Calculated properties

crystal & symmetry & functional & remark & magnetic moment [μB per atom] \\
\hline
monoclinic MgSb$_{2}$S$_{4}$ & No. 12 & r2SCAN+rVV10 & - & 0.00 \\
Be4Ga2Ge3SiN10 & P21 & r2SCANh & - & 0.00 \\
Mn2NiSb & F-43m & r2SCAN & - & 0.15 \\
tetragonal WBeB & No. 109 & r2SCAN & - & 0.00 \\
SrN2 & Pa-3 & r2SCAN & - & 0.00 \\
monoclinic Y$_{2}$Cr$_{2}$C$_{3}$ & No. 12 & r2SCAN & - & 0.00 \\
trigonal Cu$_{2}$VO$_{3}$ & No. 147 & r2SCAN+U & the magnetic order is undecided & 0.03 \\
orthorhombic GeIr$_{2}$O$_{6}$ & No. 60 & r2SCAN & - & 0.00 \\
monoclinic Ru$_{2}$IrO$_{5}$ & No. 15 & r2SCAN & - & 0.00 \\
monoclinic NiSnTe$_{3}$ & No. 11 & r2SCAN+rVV10 & - & 0.00 \\
tetragonal Y$_{2}$Mn$_{2}$O$_{5}$ & No. 139 & r2SCAN+U & - & 0.00 \\
tetragonal YPtCrO$_{5}$ & No. 139 & r2SCAN+U & - & 0.00 \\
tetragonal ZrSnGe & No. 141 & r2SCAN & - & 0.00 \\
monoclinic Ga$_{2}$SiTe$_{5}$ & No. 4 & r2SCAN+rVV10 & - & 0.00 \\
triclinic Na$_{2}$W$_{4}$O$_{13}$ (sodium tetratungstate) & No. 2 & r2SCAN & - & 0.00 \\
NiInGe & C2/m & r2SCAN & - & 0.00 \\